Simulation summary

| Formula | Symmetry | Functional | Result |
|---|---|---|---|
| monoclinic Cu3Ge2Pd4 | C2/m | r²SCAN | Pd 4d PDOS at E_F (states/eV/Pd atom) 0.20; Cu 3d PDOS at E_F (states/eV/Cu atom) 0.11; Ge 4s PDOS at E_F (states/eV/Ge atom) 0.084; Ge 4p PDOS at E_F (states/eV/Ge atom) 0.35 |
| Ca6MgNi2 | Immm | r²SCAN | Ca 3d PDOS at E_F (states/eV/Ca atom) 0.57; Ni 3d PDOS at E_F (states/eV/Ni atom) 0.37 |
| tetragonal AgGa3Pt12 | P4/mmm | r²SCAN | Pt 5d PDOS at E_F (states/eV/Pt atom) 0.97; Ag 4d PDOS at E_F (states/eV/Ag atom) 0.29; Ga 4s PDOS at E_F (states/eV/Ga atom) 0.18; Ga 4p PDOS at E_F (states/eV/Ga atom) 0.11 |
| Y4PdBi | P21/m | r²SCAN | Y 4d PDOS at E_F (states/eV/Y atom) 0.85; Pd 4d PDOS at E_F (states/eV/Pd atom) 0.12; Bi 6s PDOS at E_F (states/eV/Bi atom) 0.015; Bi 6p PDOS at E_F (states/eV/Bi atom) 0.12 |
| La3Au2Sn4 | C2/m | r²SCAN | La 5d PDOS at E_F (states/eV/La atom) 0.98; La 4f PDOS at E_F (states/eV/La atom) 0.075; Au 5d PDOS at E_F (states/eV/Au atom) 0.085; Sn 5s PDOS at E_F (states/eV/Sn atom) 0.024; Sn 5p PDOS at E_F (states/eV/Sn atom) 0.22 |
| tetragonal AlMo4V5 | P4/mmm | r²SCAN | V 3d PDOS at E_F (states/eV/V atom) 0.58; Mo 4d PDOS at E_F (states/eV/Mo atom) 0.35; Al 3p PDOS at E_F (states/eV/Al atom) 0.12 |
| monoclinic LaPaRb2S4 | P2/m | r²SCAN+rVV10 | La 5d PDOS at E_F (states/eV/La atom) 0.34; La 4f PDOS at E_F (states/eV/La atom) 0.054; Pa 6d PDOS at E_F (states/eV/Pa atom) 0.68; Pa 5f PDOS at E_F (states/eV/Pa atom) 1.79; S 3p PDOS at E_F (states/eV/S atom) 0.038 |
| Sr6RhIr | C2/m | r²SCAN+rVV10 | Sr 4d PDOS at E_F (states/eV/Sr atom) 0.53; Rh 4d PDOS at E_F (states/eV/Rh atom) 0.22; Ir 5d PDOS at E_F (states/eV/Ir atom) 0.20 |
| tetragonal Ca2PdSn2 | P4/mbm | r²SCAN | Ca 3d PDOS at E_F (states/eV/Ca atom) 0.20; Pd 4d PDOS at E_F (states/eV/Pd atom) 0.20; Sn 5s PDOS at E_F (states/eV/Sn atom) 0.033; Sn 5p PDOS at E_F (states/eV/Sn atom) 0.24 |
| tetragonal AlVZr | P4mm | r²SCAN | Zr 4d PDOS at E_F (states/eV/Zr atom) 0.73; V 3d PDOS at E_F (states/eV/V atom) 0.81; Al 3p PDOS at E_F (states/eV/Al atom) 0.13 |
| monoclinic Ni9O13Zn2 | C2/m | r²SCAN+U | Zn 3d PDOS at E_F (states/eV/Zn atom) 0.12; Ni 3d PDOS at E_F (states/eV/Ni atom) 0.12; O 2p PDOS at E_F (states/eV/O atom) 0.22 |
| tetragonal AgGa4Ni5 | P4/mmm | r²SCAN | Ni 3d PDOS at E_F (states/eV/Ni atom) 0.55; Ag 4d PDOS at E_F (states/eV/Ag atom) 0.060; Ga 4s PDOS at E_F (states/eV/Ga atom) 0.044; Ga 4p PDOS at E_F (states/eV/Ga atom) 0.25 |
| V2Pd5Pt5 | C2/m | r²SCAN | V 3d PDOS at E_F (states/eV/V atom) 1.56; Pd 4d PDOS at E_F (states/eV/Pd atom) 0.78; Pt 5d PDOS at E_F (states/eV/Pt atom) 0.82 |
| orthorhombic CeIn2Pd | Cmcm | r²SCAN | Ce 5d PDOS at E_F (states/eV/Ce atom) 0.95; Ce 4f PDOS at E_F (states/eV/Ce atom) 0.37; Pd 4d PDOS at E_F (states/eV/Pd atom) 0.16; In 5s PDOS at E_F (states/eV/In atom) 0.070; In 5p PDOS at E_F (states/eV/In atom) 0.46 |
| Ca4PdAg | C2/c | r²SCAN | Ca 3d PDOS at E_F (states/eV/Ca atom) 0.46; Pd 4d PDOS at E_F (states/eV/Pd atom) 0.092; Ag 4d PDOS at E_F (states/eV/Ag atom) 0.023 |
| orthorhombic Au9Ca2Mg3 | C222 | r²SCAN | Ca 3d PDOS at E_F (states/eV/Ca atom) 0.25; Au 5d PDOS at E_F (states/eV/Au atom) 0.045 |